Computed values

[PBEsol] Ga5N2P3 (Imm2, #44): D_calc = 4.824 g cm⁻³, average nearest-neighbour interatomic distance = 2.103 Å, unit-cell parameter a = 3.574 Å, unit cell dimension b = 18.18 Å, unit-cell edge length c = 4.974 Å, first-shell ⟨d⟩ at the Ga site = 2.120 Å
[HSE06@PBE] ordered AlTe0.5Se0.25S0.25 (P3m1, #156): theoretical energy gap = 1.53 eV